Ti2VC3 (space group Immm), (001) surface, 4.5 Å film / GGA-PBEsol / density of electronic states g(E) within roughly 0.2 eV on either side of the Fermi level 0.542 states/eV per atom
tetragonal MgKP (space group P4/nmm, no. 129), Ba substitutional on K (Ba_K), 1-in-8 replacement / LDA (remark: doubtful: it includes the strain energy of another functional's geometry) / substitutional energy 0.19 eV
orthorhombic ordered Sn0.25Si0.75 (space group Fmm2, no. 42) / PET-MAD-S 1.6 (machine-learned potential) / K_0 68 GPa
rhombohedral Ga5Sb4Bi (space group R3m, no. 160), (11-20) slab, film 6.6 angstroms in thickness / GGA-PBE / valence band maximum below the vacuum level 4.49 eV
tetragonal TaZrC2 (space group P4/mmm, no. 123), neutral Ta-site vacancy (V_Ta), 32-atom supercell, elemental reference states / PET-MAD-S 1.6 (machine-learned potential) / formation enthalpy 5.75 eV
tetragonal LuYB4C4 (space group P4/m, no. 83) / r²SCAN / isotropic aggregate V_S 4.686 km/s / Debye temperature from elastic constants 717.5 K
trigonal ordered Mg0.5Zn0.5Te (space group P3m1, no. 156) / GGA-PBEsol / lattice parameter along the a axis 4.400 angstrom / lattice parameter c 7.302 angstrom
monoclinic Sn4CuAu3 (space group P2/m, no. 10), Ga substitutional on Au (Ga_Au) (site 1 of 3), dopant: Ga, 16.7% / r²SCAN (remark: doubtful: the k-mesh, or the interpolation on it, may be too coarse) / density of electronic states g(E) within roughly 0.4 eV on either side of the Fermi level 0.353 states/eV per atom